First-principles data

compound & space group & case & theory & remark & electron affinity χ [eV] & measured \\
\hline
zinc-blende indium(III) antimonide(110) surface & F$\bar{4}$3m, No. 216 & d$_{slab}$ = 11.4 Å & DFT-LDA & - & 4.19 & electron affinity = 4.59 eV (single crystal, (110) face, photoelectric threshold minus gap) \\
CdAs & - & thin (010)-oriented layer, thickness ≈ 8 Å, P substituted for the outermost As & DFT (PBEsol) & - & 4.11 & - \\
MgBe3O4 & P3m1 & (11-20) surface, 5.7 Å film & HSE06@PBE & - & 1.82 & - \\
PbSnSSe & R3m & (11-20) surface, 6.3 Å film & PBE0@PBE & - & 3.53 & - \\
digold trioxide(010) surface & Fdd2, No. 43 & d$_{slab}$ = 6.4 Å & DFT (PBE) & - & 6.43 & - \\
Ba$_{2}$S$_{3}$(110) surface & I4$_{1}$md, No. 109 & d$_{slab}$ = 4.2 Å & HSE06 hybrid DFT & - & 2.07 & - \\
SnSiO$_{4}$(010) surface & Pc, No. 7 & d$_{slab}$ = 16.0 Å & DFT (PBEsol) & - & 5.61 & - \\
rhombohedral bismuth triselenide & R$\bar{3}$m, No. 166 & 2D slab, 2-layer & PBEsol+D3(BJ) & - & 5.19 & - \\
MgZn$_{2}$S$_{3}$(010) surface & Cc, No. 9 & d$_{slab}$ = 11.5 Å & DFT-LDA & - & 3.62 & - \\
tungsten disulphide & - & 2D slab & optB86b-vdW & - & 4.11 & - \\
Al$_{2}$NP(11$\bar{2}$0) surface & R3m, No. 160 & d$_{slab}$ = 5.2 Å & PBE+D3(BJ) & - & 4.51 & - \\
wurtzite aluminium phosphide(10$\bar{1}$0) surface & - & d$_{slab}$ = 16.7 Å & r2SCAN meta-GGA & - & 3.75 & - \\
cristobalite-type germanium oxide(001) surface & P4$_{1}$2$_{1}$2, No. 92 & d$_{slab}$ = 9.0 Å & PBE0@PBE & - & 5.08 & - \\
Sr2PbO4-type cadmium orthostannate(010) surface & - & d$_{slab}$ = 5.0 Å & PBE+D3 & - & 4.73 & - \\
w-indium(III) nitride(11$\bar{2}$0) surface & - & d$_{slab}$ = 9.0 Å & PBEsol+D3 & - & 4.88 & InN (P63mc): electron affinity = 5.8 eV (approximate) \\
tantalum(V) oxide(010) surface & Cmmm, No. 65 & d$_{slab}$ = 6.5 Å & HSE06@PBE & - & 3.03 & Ta2O5 (phase not stated): electron affinity = 3.3 eV \\
LiO4I & I41/a & sheet, 1 layer & PBE0@PBE & - & 4.76 & - \\
WMoSe$_{4}$ & C2/m, No. 12 & 2D slab, 2-layer & DFT (PBEsol) & - & 3.93 & - \\
Al$_{4}$PAs$_{2}$Sb(11$\bar{2}$0) surface & R3m, No. 160 & d$_{slab}$ = 4.1 Å & DFT (PBEsol) & - & 3.80 & - \\
Hf$_{3}$S$_{4}$Se$_{2}$ & - & Zr-on-Hf substitution (next to 5 S and 1 Se) in a sheet, 1/9 substitution & revPBE & - & 4.95 & - \\
BiSb$_{3}$Se$_{2}$TeS$_{3}$ & - & 2D slab & HSE06@PBE & doubtful & 4.32 & - \\
BeZnSTe & R3m & (11-20) surface, 7.8 Å film & DFT-LDA & - & 3.69 & - \\
Sn$_{3}$S$_{2}$Se$_{4}$ & C2/m, No. 12 & 2D slab, 2-layer & HSE06@PBE & - & 5.01 & - \\
CdZnSe$_{2}$(010) surface & Cm, No. 8 & d$_{slab}$ = 4.1 Å & DFT (PBEsol) & - & 3.56 & - \\
In$_{2}$AlAsSb$_{2}$(11$\bar{2}$0) surface & P3m1, No. 156 & d$_{slab}$ = 6.7 Å & r2SCAN meta-GGA & - & 4.49 & - \\
ScSbSeTe$_{2}$ & - & neutral Te on the Sb site in a sheet, 35-atom host supercell & DFT (PBEsol) & doubtful & 4.63 & - \\
InBAs$_{2}$(11$\bar{2}$0) surface & P3m1, No. 156 & d$_{slab}$ = 7.5 Å & DFT (PBE) & - & 4.09 & - \\
r-BN & R3m & sheet, 4 layers & r2SCAN+rVV10 & doubtful & 1.45 & BN (cubic, F-43m): electron affinity = -0.3 eV \\
KRbAu$_{2}$(110) surface & Fm$\bar{3}$m, No. 225 & d$_{slab}$ = 8.7 Å & PBE+D3 & - & 2.70 & - \\
YPb$_{2}$TaO$_{6}$(010) surface & Amm2, No. 38 & d$_{slab}$ = 6.2 Å & r2SCAN meta-GGA & - & 2.02 & - \\
Cu$_{2}$CdTiS$_{4}$(100) surface & I$\bar{4}$2m, No. 121 & d$_{slab}$ = 8.2 Å & r2SCAN meta-GGA & - & 5.57 & - \\
PbSiCTe & R3m & sheet, 2 layers & HSE06@PBE & doubtful & 3.70 & - \\